Simulation summary

- Heusler TiCo2Al (#225), uniaxially strained by +2% along [110]: r²SCAN cell volume per atom 12.3 Å³/atom